DFT results

r²SCAN predicts that an In atom (bonded to 5 O; 3.52 Å from the defect) at an O vacancy (charge 0; the missing O was bonded to 1 In and 3 Zn; nearest metals Zn at 1.7 Å, Zn at 1.9 Å, In at 2.0 Å, Zn at 2.5 Å and Ga at 3.5 Å) in am-InGaZnO<sub>4</sub> (remark: not checked against measurements; a learned potential made the glass; it may ionize in a larger cell; with the core hole its sign may differ) has an In 1s binding energy shift in the initial-state approximation, relative to the In mean in the pristine film of 0.08 eV and an initial-state chemical shift of the In 1s XPS binding energy from the same atom's defect-free value of 0.14 eV.